DFT results

SnSiO4 (Cmmm, no. 65), +1% (010) biaxial strain, out-of-plane dimension fixed by HSE06@PBE → computed band gap 3.7 eV
Al2InN3 (C2/m, no. 12) by PBEsol → computed band gap 2.4 eV
MoCoNiSi6 (I4mm), +3% biaxial strain in the (001) plane, other dimensions held by LDA → computed band gap 0.0 eV
B5P3As2 (R3m, no. 160), under biaxial strain of +1% in the (0001) plane by PBEsol → computed band gap 0.9 eV